Simulation summary

LAK with a full core hole on r²SCAN geometries predicts that an O atom (neighbours Ga at 1.98 Å (which has 5 O), Ga at 1.99 Å (5 O), In at 2.08 Å (4 O)) in amorphous In-Ga-O with In:Ga = 1:5 (defect-free, quenched sample 7, 1 eV broadening, energy scale calibrated to ZnO's measured peak) (remark: not checked against measurements; a learned potential made the glass) has an O K-edge XANES peak height (absolute cross section, peak 1 of 4) of 0.27 Mb, an oxygen K-edge photoabsorption cross section at peak 2 of 4 of 1.02 Mb, an O K-edge XANES peak cross-section (peak 3 of 4) of 0.78 Mb and an O K-edge absorption cross section at the 4th of 4 peaks of 0.78 Mb.
r²SCAN with a full core hole gives an O atom (neighbours Ga at 1.81 Å (which has 4 O), Zn at 1.93 Å (4 O), In at 2.04 Å (5 O)) in amorphous InGaZnO4 of low density (5.24 g/cm³) (defect-free, quenched sample 5, 1 eV broadening, energy scale calibrated to ZnO's measured peak) (remark: not checked against measurements; a learned potential made the glass) an O K-edge XANES peak height (absolute cross section, peak 1 of 3) of 1.02 Mb, an oxygen K-edge photoabsorption cross section at peak 2 of 3 of 0.85 Mb and an O K-edge XANES peak cross-section (peak 3 of 3) of 0.75 Mb.
r²SCAN with a full core hole gives an O atom (neighbours Zn at 2.04 Å (which has 4 O), Zn at 2.08 Å (4 O), In at 2.19 Å (4 O), In at 2.20 Å (6 O); 2.49 Å from the defect) at an O vacancy (charge +2; the missing O was bonded to 4 In; nearest metals In at 2.4 Å, In at 2.4 Å, In at 2.5 Å, In at 2.7 Å and Zn at 3.0 Å) in amorphous In-Zn-O with In:Zn = 1:2 (1 eV broadening, energy scale calibrated to ZnO's measured peak) (remark: not checked against measurements; a learned potential made the glass; the structure isn't a minimum in HSE06) an O K-edge XANES peak height (absolute cross section, peak 1 of 2) of 1.04 Mb and an oxygen K-edge photoabsorption cross section at peak 2 of 2 of 0.64 Mb.
r²SCAN with half a core hole predicts that an O atom (neighbours Zn at 1.94 Å (which has 4 O), Zn at 1.99 Å (4 O), Zn at 2.06 Å (4 O), Zn at 2.07 Å (4 O); 3.94 Å from the defect) at an O vacancy (charge 0; the missing O was bonded to 4 Zn; nearest metals Zn at 1.2 Å, Zn at 1.5 Å, Zn at 2.6 Å, Zn at 3.0 Å and Zn at 3.0 Å) in amorphous In-Zn-O with In:Zn = 1:3 (1 eV broadening, energy scale calibrated to ZnO's measured peak) (remark: not checked against measurements; a learned potential made the glass; it may ionize in a larger cell; includes a lasting rearrangement of the glass) has a cross-section at the top of the only O K-edge NEXAFS peak of 1.19 Mb.
r²SCAN with half a core hole predicts that an O atom (neighbours Ga at 1.83 Å (which has 4 O), Zn at 1.94 Å (4 O), Zn at 2.02 Å (4 O); 3.4 Å from the defect) at an O vacancy (charge 0; the missing O was bonded to 1 Ga and 3 Zn; nearest metals Ga at 1.6 Å, Zn at 1.8 Å, Zn at 2.5 Å, Zn at 2.7 Å and Ga at 3.6 Å) in amorphous Ga-Zn-O with Ga:Zn = 1:1 (1 eV broadening, energy scale calibrated to ZnO's measured peak) (remark: not checked against measurements; a learned potential made the glass) has an O K-edge XANES peak height (absolute cross section, peak 1 of 3) of 0.97 Mb, an oxygen K-edge photoabsorption cross section at peak 2 of 3 of 0.92 Mb and an O K-edge XANES peak cross-section (peak 3 of 3) of 0.78 Mb.
r²SCAN with a full core hole predicts that an O atom (neighbours In at 2.05 Å (which has 5 O), In at 2.07 Å (5 O), In at 2.09 Å (6 O)) in non-crystalline In2O3 (defect-free, quenched sample 6, 1 eV broadening, energy scale calibrated to ZnO's measured peak) (remark: not checked against measurements; a learned potential made the glass) has an O K-edge XANES peak height (absolute cross section, peak 1 of 3) of 1.00 Mb, an oxygen K-edge photoabsorption cross section at peak 2 of 3 of 0.76 Mb and an O K-edge XANES peak cross-section (peak 3 of 3) of 0.40 Mb.
LAK with a full core hole on r²SCAN geometries predicts that an O atom (neighbours Ga at 1.82 Å (which has 5 O), Ga at 1.89 Å (5 O), Ga at 2.04 Å (5 O)) in amorphous In-Ga-O with In:Ga = 1:2 (defect-free, quenched sample 3, 1 eV broadening, energy scale calibrated to ZnO's measured peak) (remark: not checked against measurements; a learned potential made the glass) has a cross-section at the top of the only O K-edge NEXAFS peak of 1.45 Mb.
LAK with a full core hole on r²SCAN geometries gives an O atom (neighbours Ga at 1.83 Å (which has 4 O), Ga at 1.89 Å (4 O), Zn at 2.02 Å (4 O)) in amorphous Ga-Zn-O with Ga:Zn = 2:1 (defect-free, quenched sample 1, 1 eV broadening, energy scale calibrated to ZnO's measured peak) (remark: not checked against measurements; a learned potential made the glass) an O K-edge XANES peak height (absolute cross section, peak 1 of 3) of 1.25 Mb, an oxygen K-edge photoabsorption cross section at peak 2 of 3 of 0.45 Mb and an O K-edge XANES peak cross-section (peak 3 of 3) of 0.49 Mb.